Calculations on an interstitial sodium atom (Naᵢ) in bromellite (BeO) with DD-RSH-CAM (remark: this charge state isn't settled) yield a shortest Na–O separation, defect charge -1 of 1.90 angstrom. With HSE06, we obtain for interstitial Na in MgO [Fm-3m] a shortest Na–O separation, defect charge +1 of 1.95 angstrom. With r2SCAN, we obtain for an interstitial sodium atom (Naᵢ) in B-Ta₂O₅ [C2/c] a shortest Na–O separation, defect charge +1 of 2.05 angstrom and a shortest Na–O separation, defect charge 0 of 2.03 angstrom. Calculations on a sodium dopant on a copper site (Na_Cu) in Cu₂O [Pn3̄m] with DD-RSH-CAM yield a shortest Na–O separation, defect charge 0 of 2.09 angstrom and a displacement of Na from the lattice site in charge state 0 of 0.01 angstrom.